Computed values

crystal  symmetry  system  method  thermodynamic critical field at 0 K [mT]
ordered Ta0.5Nb0.5C  No. 166  spin-orbit: if heavy  derived from Eliashberg theory (on r2SCAN's linear response, with PBEsol's spin-orbit correction)  149